Q: What does r²SCAN+rVV10 give for LaBaSb2Te6 [P21/c]?
A: The formation energy from the elements is -0.99 eV/atom.

Task: estimate the r²SCAN result for Pt4Ca2Si3As [P-4m2].
Answer: formation energy from the elements -0.94 eV/atom

Task: estimate the r²SCAN+rVV10 result for In3La2CaTe6 [C2/m].
Answer: formation energy from the elements -1.14 eV/atom

Task: estimate the r²SCAN result for ZnNi3C [Pm-3m].
Answer: formation energy from the elements -0.05 eV/atom

Task: estimate the r²SCAN+U result for K2PuHfO6 [Fm-3m].
Answer: formation energy from the elements -2.86 eV/atom

Q: What does r²SCAN give for RhPmTeO6 [P-31c]?
A: The formation energy from the elements is -1.89 eV/atom.

Task: estimate the r²SCAN result for Ga2Zn4La3 [C2/m].
Answer: formation energy from the elements -0.52 eV/atom

Q: What does r²SCAN give for V2CrGe [P42/mmc]?
A: The formation energy from the elements is -0.29 eV/atom.

Q: What does r²SCAN give for RuNi3Sc2 [P63/mmc]?
A: The formation energy from the elements is -0.46 eV/atom.

Task: estimate the r²SCAN result for La3Nb2N5Se2 [I4/mmm].
Answer: formation energy from the elements -1.72 eV/atom

Q: What does r²SCAN give for Co9V2Ti [P4/mmm]?
A: The formation energy from the elements is -0.08 eV/atom.

Task: estimate the r²SCAN+rVV10 result for C18H36I20N4 [P-1].
Answer: formation energy from the elements -0.12 eV/atom

Q: What does r²SCAN give for IrRhPdO6 [P-31c]?
A: The formation energy from the elements is -0.69 eV/atom.

Q: What does r²SCAN+rVV10 give for CrFeCs2S4 [Fddd]?
A: The formation energy from the elements is -1.16 eV/atom.

Task: estimate the r²SCAN result for CsNa2NbO4 [I-42m].
Answer: formation energy from the elements -2.37 eV/atom

Q: What does r²SCAN give for Ga3Pd2Mg4 [C2/m]?
A: The formation energy from the elements is -0.44 eV/atom.